First-principles data

crystal  space group  system  theory  result
Ti3MnFe2  P4/mmm  -  DFT-r2SCAN  average volume per atom 13 A^3/atom
Ni4RhTa  F-43m  +2% (111) biaxial strain  DFT-r2SCAN  calculated band gap 0.0 eV